Within PET-MAD-S 1.6 (machine-learned potential), Si-site Ga (site 1 of 2) in C4HfSi2W (P3m1, No. 156) (site fraction 1/8) is found to have a substitution energy of 1.30 eV. The (0 0 1) surface plane of trinickel phosphide (Cmcm, No. 63) (thickness t = 13.1 Å) was studied in r2SCAN+rVV10, where its calculated electronic band gap equals 0.00 eV. In experiments on bulk Ni3P (I-4), the band gap is 0 eV (a metal, no gap). Within LDA, NbS2Se2Sn (C2/m, No. 12) is found to have a density of states N(E) averaged over approximately EF ± 0.2 eV of 0.415 states/eV per atom. The (100) surface of Ge4Si (C2/m) (17.2 Å film, hydrogen-capped) was studied in GGA-PBEsol, where its surface energy referenced to the bulk and molecular H2 equals 0.474 J/m². Al substituting for Mn in RbK2Mn2F7 (I4/mmm) (1 in 4) was studied in r²SCAN (remark: not the ground state; doubtful: the moment doesn't fit the electron count, so bands are partly filled on this k-mesh), where its cell spin magnetic moment equals 14.59 Bohr magnetons and its largest local magnetic moment (spin contribution) equals 4.379 Bohr magnetons. WC-type vanadium nitride was studied in PBEsol+DMFT, where its largest lasting magnetic moment of any d shell in the paramagnetic regime equals 0.032 Bohr magnetons, its largest instantaneous d-shell magnetic moment equals 1.667 Bohr magnetons and its quasiparticle mass enhancement equals 1.234. Au4Ba3In2 (C2/m, No. 12) was studied in TM, where its density of states N(E) averaged over approximately EF ± 0.4 eV equals 0.627 states/eV per atom. RbKFe2Se4 (C2) was studied in r2SCAN+rVV10, where its calculated maximum gap around the Fermi energy equals 1.072 eV and its calculated occupied-unoccupied gap equals 1.072 eV. Within GGA-PBEsol, CuFe2HfZr (Cc, No. 9) is found to have a ΔHf of -0.14 eV atom⁻¹. Within GGA-PBEsol, BiCaSbSn2 (P2_1/m, No. 11) (remark: doubtful: the k-mesh, or the interpolation on it, may be too coarse) is found to have an a-axis length of 4.726 Å, a lattice parameter b of 4.534 Å and a length of lattice vector c of 13.15 Å. Ta2MnCuPt12 (I4/mmm) was studied in SevenNet-0 (machine-learned potential), where its polycrystalline transverse sound velocity equals 1.583 km/s and its Debye temperature (elastic) equals 213.9 K. Within PBEsol+DMFT, the (10-10) surface of LiCrSe2 (P-3m1) (9.5 Å film) is found to have a largest lasting magnetic moment of any d shell in the paramagnetic regime of 3.249 Bohr magnetons and a largest instantaneous d-shell magnetic moment of 3.456 Bohr magnetons.